GaN$_{2}$Y [P3m1] by r²SCAN → mean electron effective mass 0.15 electron masses
CdS$_{3}$Zn$_{2}$ [I$\bar{4}$m2], (001) biaxial strain, ε = -2% by PBE+D3 → calculated smallest direct gap 1.526 eV